an O vacancy near the interface of amorphous HfO2 on amorphous InGa3Zn2O8, 2.5 Å into the amorphous InGa3Zn2O8 from interface 1, at a site bonded to 2 Ga + 1 In
functional: HSE06
remark: one site in one model
net spin moment, q = 0: 0.00 μB
shortest Ga-In internuclear distance across the vacancy with the defect in charge state 0: 2.79 Å

NbVP (Pnma), r2SCAN structure, axes b < a < c
functional: r2SCAN + spin-orbit coupling
ballistic conductance per unit area across the (001) plane: 0.562 ×10¹⁵ S/m²
ballistic conductance per unit area across the (100) plane: 0.723 ×10¹⁵ S/m²
ballistic conductance per unit area across the (010) plane: 0.611 ×10¹⁵ S/m²
ballistic conductance per unit area across the (110) plane: 0.643 ×10¹⁵ S/m²
ballistic conductance per unit area across the (101) plane: 0.662 ×10¹⁵ S/m²
ballistic conductance per unit area across the (011) plane: 0.605 ×10¹⁵ S/m²

the reaction Ru(PF2)2* → Ru(PF2)* + PF2* on Ru(0001)
functional: optB88-vdW//rev-vdW-DF2
remark: this method puts whole depositions too far uphill
reaction energy with each species adsorbed separately: 0.17 eV

gaseous CrBr2, name: chromium dibromide
functional: ωB97X-D3(BJ)
harmonic vibrational wavenumber (mode 1 of 3, in increasing order): 34 cm⁻¹
harmonic vibrational wavenumber (mode 2 of 3, in increasing order): 241 cm⁻¹
harmonic vibrational wavenumber (mode 3 of 3, in increasing order): 398 cm⁻¹

reaction Sc(Cp)* → Sc(cyclo[CCHCHCHCH])* + H* on Sc/Si-terminated ScSi(010) (axes c < a < b)
functional: rev-vdW-DF2
remark: this method missed its lab check; the program warned about an electronic state
E_a from the adsorbed reactant: 0.82 eV

tetragonal PbTiO3(001) thin film (space group P4mm) with platinum (001) top and bottom electrodes shorted together, 16 cation planes thick, ending in TiO2 below and PbO above, fcc Pt strained to fit the film, abrupt single-domain model, polarized toward the top interface
functional: RPBE on r2SCAN+rVV10 geometries
remark: not checked against measurements
E_z in the film (+z along the out-of-plane polarization): -0.2 MV/cm

HI adsorbed on H-terminated Si(100)-(2×1) with one H per dimer atom, 0.85 intact molecules per nm²
functional: r2SCAN+rVV10
net QTAIM charge of the adsorbate: 0.01 e
change in vacuum level on adsorption: 0.05 eV

bare Cu(111), reaction Si(nPr)(OMe)3 → Si(nPr)(OMe)2* + OMe* (Si(nPr)(OMe)3 = trimethoxy(propyl)silane), 1.48 nm² cell
functional: r2SCAN+rVV10
Bader charge on the reacting Si atom in the transition state: 2.49 e
Bader charge on the reacting O atom in the transition state: -1.18 e

gas-phase DEA reaction HfF3 + e⁻ → HfF2⁻ + F
functional: PBE0-D3(BJ)//ωB97X-D3(BJ)
remark: not checked against measurements
thermochemical onset at 0 K: 5.84 eV

diffusion of the Co self-interstitial along the coincidence interface of B20 CoSi(001) with TiN(001), 4:9 coincidence cell, rotation angle 0°, TiN strained by -2.4% and -2.4%
functional: RPBE
remark: the same calculation in r2SCAN missed its lab check; an idealized interface; a path might leave an antisite behind; not relaxed in its magnetic state; the interface was relaxed in a higher electronic state
ΔE_m ([100]): 1.43 eV
ΔE_m ([010]): 1.43 eV
minimum migration barrier over directions, relative to the bulk value: 0.21 eV
migration barrier in the easiest direction minus the bulk's, plus the segregation energy: -4.01 eV

HfSe2/Ga2Se3 heterobilayer with polar α-In2Se3-type Ga2Se3, cells: 1×1 on 1×1, polar layer: strained to match, dipole toward HfSe2, fourfold side at the interface
functional: rev-vdW-DF2
remark: not checked against measurements; rough, as the gap is nearly or fully closed
valence-band maximum (VBM) vs. vacuum above the slab: -5.199 eV
E_CBM − E_vac (top side): -5.202 eV

low-density a-InGaZnO4 (ρ = 5.24 g/cm³), Ga atom (with a share of the trapped electrons; neighbours O at 1.84, 1.86 and 2.02 Å; nearest metal In at 2.64 Å; 1.48 Å from the defect) at an O vacancy (charge 0; the missing O was bonded to 1 In, 1 Ga and 2 Zn; nearest metals Ga at 1.5 Å, In at 1.9 Å, Zn at 2.4 Å, Zn at 2.5 Å and Zn at 3.6 Å)
functional: r2SCAN
remark: such values missed their lab check; a learned potential made the glass
⁷¹Ga NMR quadrupolar coupling parameter C_Q: 24.0 MHz
quadrupolar asymmetry parameter η_Q: 0.46